| formula | symmetry | system | method | remark | heat of solution from its element [eV] |
|---|---|---|---|---|---|
| CoFe₂Ge | F4̄3m, No. 216 | dilute Ti dopant | r2SCAN | it replaces Fe; with a chemical potential of -0.1 eV for the replaced atom | -0.81 |
| In₅RhPr | P4/mmm, No. 123 | dilute Mn dopant | r2SCAN | it replaces Rh; with a chemical potential of -1.67 eV for the replaced atom | 0.04 |
| V3GeN | Cmcm | dilute Mo solute | r2SCAN | it replaces V; with a chemical potential of -0.57 eV for the replaced atom | 0.34 |
| hexagonal Mn3Ge | P63/mmc | dilute Zr solute | r2SCAN | it replaces Mn; with a chemical potential of -0.05 eV for the replaced atom | -0.05 |
| CoMnGe | P3m1, No. 156 | dilute As dopant | r2SCAN | it replaces Ge; with a chemical potential of 0.0 eV for the replaced atom | 0.01 |
| Sc₃S₄ | C2/m, No. 12 | dilute Mn dopant | r2SCAN | it replaces Sc; with a chemical potential of -2.62 eV for the replaced atom | -0.15 |
| tetragonal Mo5Si3 | I4/mcm | dilute Nb solute | r2SCAN | it replaces Mo; with a chemical potential of -0.31 eV for the replaced atom | -0.90 |
| BaAs₃ | C2/m, No. 12 | dilute Sc dopant | r²SCAN+rVV10 | it replaces Ba; with a chemical potential of -3.07 eV for the replaced atom | -1.09 |
| Al₃Ru₄B₂ | P4/mmm, No. 123 | dilute Co dopant | r2SCAN | it replaces Ru; with a chemical potential of -0.92 eV for the replaced atom | -0.53 |
| Ga₅CoSc₃ | P6̄2m, No. 189 | dilute Cu dopant | r2SCAN | it replaces Co; with a chemical potential of -0.62 eV for the replaced atom | -0.85 |
| tetragonal Fe₂B | - | dilute Se dopant | r2SCAN | it replaces B; with a chemical potential of -0.73 eV for the replaced atom | 2.68 |
| NbAs | I4₁md, No. 109 | dilute Ru dopant | r2SCAN | it replaces Nb; with a chemical potential of -1.35 eV for the replaced atom | 0.83 |
| Sr3Al2Ge2 | Immm | dilute B solute on Ge's site | r2SCAN | with a chemical potential of -1.37 eV for the replaced atom | 1.11 |
| cubic HgTe | F4̄3m, No. 216 | dilute Ru dopant | r²SCAN+rVV10 | it replaces Hg; with a chemical potential of -0.32 eV for the replaced atom | 1.49 |
| HfMn6Sn6 | P6/mmm | dilute Nb solute | r2SCAN | it replaces Mn; with a chemical potential of -0.1 eV for the replaced atom | -0.23 |
| ScCoSr₂AsO₃ | P4/nmm, No. 129 | dilute Al dopant | r2SCAN | it replaces Sc; with a chemical potential of -4.69 eV for the replaced atom | -3.58 |